Calculated properties

When WMoN2 (space group Pmm2) is calculated with LDA (remark: doubtful: it includes the strain energy of another functional's geometry), the E_f is -0.62 eV atom⁻¹.